C₁₃H₁₈N₄O₃S (space group P1̄)
functional: r²SCAN+rVV10
DOS effective mass m_d* of the conduction band: 6.7 m_e
N_c at 300 K: 4.3e+20 cm^-3
E_CB2 − E_CB1: 0.00 eV
effective mass (holes): 6.6 m_e
hole density-of-states effective mass: 6.0 m_e
VB effective density of states at 300 K: 3.7e+20 cm^-3

RhCoTi₂Sb₂ (space group Pm)
functional: DFT (r2SCAN)
DOS effective mass m_d* of the conduction band: 2.5 m_e
N_c at 300 K: 9.8e+19 cm^-3
E_CB2 − E_CB1: 0.15 eV
effective mass (holes): 1.4 m_e
hole density-of-states effective mass: 2.2 m_e
VB effective density of states at 300 K: 7.9e+19 cm^-3

AgPd2F6 (space group P42/mnm)
functional: DFT (r2SCAN)
DOS effective mass m_d* of the conduction band: 1.6 m_e
N_c at 300 K: 5.3e+19 cm^-3
gap to the next-higher conduction band in the same spin channel: 0.00 eV
effective mass (holes): 4.5 m_e
hole density-of-states effective mass: 8.9 m_e
VB effective density of states at 300 K: 6.7e+20 cm^-3

LiKTeI₆ (space group P312)
functional: r²SCAN+rVV10
DOS effective mass m_d* of the conduction band: 3.4 m_e
N_c at 300 K: 1.6e+20 cm^-3
E_CB2 − E_CB1: 0.09 eV
effective mass (holes): 5.3 m_e
hole density-of-states effective mass: 12 m_e
VB effective density of states at 300 K: 1e+21 cm^-3

Li3Sc2PuTe6 (space group C2/m)
functional: r²SCAN+rVV10
DOS effective mass m_d* of the conduction band: 9.7 m_e
N_c at 300 K: 7.6e+20 cm^-3
gap to the next-higher conduction band in the same spin channel: 0.01 eV
effective mass (holes): 0.53 m_e
hole density-of-states effective mass: 0.72 m_e
VB effective density of states at 300 K: 1.5e+19 cm^-3

Pu₂HgLiO₈ (space group Cmmm)
functional: DFT (r2SCAN)
DOS effective mass m_d* of the conduction band: 2.7 m_e
N_c at 300 K: 1.1e+20 cm^-3
gap to the next-higher conduction band in the same spin channel: 0.51 eV
energy of the opposite-spin conduction band minimum above the CBM: 0.65 eV
effective mass (holes): 0.66 m_e
hole density-of-states effective mass: 3.1 m_e

CdAt₂ (space group P3̄m1)
functional: r²SCAN+rVV10
DOS effective mass m_d* of the conduction band: 0.14 m_e
N_c at 300 K: 1.3e+18 cm^-3
E_CB2 − E_CB1: 2.32 eV
effective mass (holes): 0.70 m_e
hole density-of-states effective mass: 4.0 m_e
VB effective density of states at 300 K: 2e+20 cm^-3

Ni₂TiMgSb₂ (space group I4̄2d)
functional: DFT (r2SCAN)
DOS effective mass m_d* of the conduction band: 2.2 m_e
N_c at 300 K: 8.2e+19 cm^-3
E_CB2 − E_CB1: 0.00 eV
effective mass (holes): 0.85 m_e
hole density-of-states effective mass: 0.88 m_e
VB effective density of states at 300 K: 2.1e+19 cm^-3

NiCoP₂O₈ (space group P2₁/m)
functional: r²SCAN+U
DOS effective mass m_d* of the conduction band: 4.3 m_e
N_c at 300 K: 2.2e+20 cm^-3
gap to the next-higher conduction band in the same spin channel: 0.00 eV
effective mass (holes): 12 m_e
hole density-of-states effective mass: 12 m_e
VB effective density of states at 300 K: 1e+21 cm^-3

CoCr2GeO6 (space group R3)
functional: r²SCAN+U
DOS effective mass m_d* of the conduction band: 3.3 m_e
N_c at 300 K: 1.5e+20 cm^-3
gap to the next-higher conduction band in the same spin channel: 0.34 eV
energy of the opposite-spin conduction band minimum above the CBM: 0.79 eV
effective mass (holes): 11 m_e
hole density-of-states effective mass: 16 m_e

Mg4Se3S (space group Pm-3m)
functional: DFT (r2SCAN)
DOS effective mass m_d* of the conduction band: 0.32 m_e
N_c at 300 K: 4.5e+18 cm^-3
E_CB2 − E_CB1: 0.15 eV
effective mass (holes): 0.88 m_e
hole density-of-states effective mass: 3.6 m_e
VB effective density of states at 300 K: 1.7e+20 cm^-3

Cr₂ScAgO₈ (space group I4̄m2)
functional: DFT (r2SCAN)
DOS effective mass m_d* of the conduction band: 1.4 m_e
N_c at 300 K: 4.2e+19 cm^-3
E_CB2 − E_CB1: 0.21 eV
effective mass (holes): 2.8 m_e
hole density-of-states effective mass: 2.5 m_e
VB effective density of states at 300 K: 9.9e+19 cm^-3

In₂MnTlO₆ (space group P1)
functional: r²SCAN+U
DOS effective mass m_d* of the conduction band: 0.25 m_e
N_c at 300 K: 3.1e+18 cm^-3
gap to the next-higher conduction band in the same spin channel: 0.94 eV
effective mass (holes): 3.9 m_e
hole density-of-states effective mass: 4.9 m_e
VB effective density of states at 300 K: 2.8e+20 cm^-3

GaInSeS (space group P3m1)
functional: r²SCAN+rVV10
DOS effective mass m_d* of the conduction band: 0.17 m_e
N_c at 300 K: 1.8e+18 cm^-3
E_CB2 − E_CB1: 2.27 eV
effective mass (holes): 0.43 m_e
hole density-of-states effective mass: 1.3 m_e
VB effective density of states at 300 K: 3.7e+19 cm^-3

HoKFr₂Cl₆ (space group Fm3̄m)
functional: r²SCAN+rVV10
DOS effective mass m_d* of the conduction band: 0.39 m_e
N_c at 300 K: 6.1e+18 cm^-3
E_CB2 − E_CB1: 0.11 eV
effective mass (holes): 3.2 m_e
hole density-of-states effective mass: 11 m_e
VB effective density of states at 300 K: 9.4e+20 cm^-3

GaSbO₄ (space group P2₁/c)
functional: DFT (r2SCAN)
DOS effective mass m_d* of the conduction band: 0.26 m_e
N_c at 300 K: 3.4e+18 cm^-3
E_CB2 − E_CB1: 3.94 eV
effective mass (holes): 1.6 m_e
hole density-of-states effective mass: 1.5 m_e
VB effective density of states at 300 K: 4.8e+19 cm^-3

Al2Se3 (space group P3m1)
functional: r²SCAN+rVV10
DOS effective mass m_d* of the conduction band: 0.83 m_e
N_c at 300 K: 1.9e+19 cm^-3
E_CB2 − E_CB1: 1.09 eV
effective mass (holes): 0.89 m_e
hole density-of-states effective mass: 5.3 m_e
VB effective density of states at 300 K: 3e+20 cm^-3

C₂₀H₃₆Cl₂CuN₁₂O₈ (space group P1̄)
functional: r²SCAN+rVV10
DOS effective mass m_d* of the conduction band: 7.6 m_e
N_c at 300 K: 5.3e+20 cm^-3
gap to the next-higher conduction band in the same spin channel: 0.40 eV
energy of the opposite-spin conduction band minimum above the CBM: 0.44 eV
effective mass (holes): 9.2 m_e
hole density-of-states effective mass: 6.3 m_e

NbIrSr₂O₆ (space group P2₁/m)
functional: DFT (r2SCAN)
DOS effective mass m_d* of the conduction band: 1.7 m_e
N_c at 300 K: 5.6e+19 cm^-3
E_CB2 − E_CB1: 0.07 eV
effective mass (holes): 2.0 m_e
hole density-of-states effective mass: 9.1 m_e
VB effective density of states at 300 K: 6.9e+20 cm^-3

C₆H₁₂O₁₄P₂Zn (space group P1̄)
functional: r²SCAN+rVV10
DOS effective mass m_d* of the conduction band: 7.1 m_e
N_c at 300 K: 4.7e+20 cm^-3
E_CB2 − E_CB1: 0.29 eV
effective mass (holes): 9.9 m_e
hole density-of-states effective mass: 7.6 m_e
VB effective density of states at 300 K: 5.3e+20 cm^-3

BaSrAsI (space group R3m)
functional: r²SCAN+rVV10
DOS effective mass m_d* of the conduction band: 1.1 m_e
N_c at 300 K: 2.8e+19 cm^-3
E_CB2 − E_CB1: 1.71 eV
effective mass (holes): 3.5 m_e
hole density-of-states effective mass: 10 m_e
VB effective density of states at 300 K: 8.3e+20 cm^-3

Y2HfO5 (space group Pnma)
functional: DFT (r2SCAN)
DOS effective mass m_d* of the conduction band: 0.56 m_e
N_c at 300 K: 1e+19 cm^-3
E_CB2 − E_CB1: 0.42 eV
effective mass (holes): 3.7 m_e
hole density-of-states effective mass: 8.6 m_e
VB effective density of states at 300 K: 6.4e+20 cm^-3

C₅H₅BBrNO₂ (space group P2₁/c)
functional: r²SCAN+rVV10
DOS effective mass m_d* of the conduction band: 2.5 m_e
N_c at 300 K: 1e+20 cm^-3
E_CB2 − E_CB1: 0.00 eV
effective mass (holes): 2.2 m_e
hole density-of-states effective mass: 3.0 m_e
VB effective density of states at 300 K: 1.3e+20 cm^-3

Zn₂PbCs₂Te₄ (space group C2/m)
functional: r²SCAN+rVV10
DOS effective mass m_d* of the conduction band: 0.75 m_e
N_c at 300 K: 1.6e+19 cm^-3
E_CB2 − E_CB1: 1.01 eV
effective mass (holes): 0.85 m_e
hole density-of-states effective mass: 2.8 m_e
VB effective density of states at 300 K: 1.2e+20 cm^-3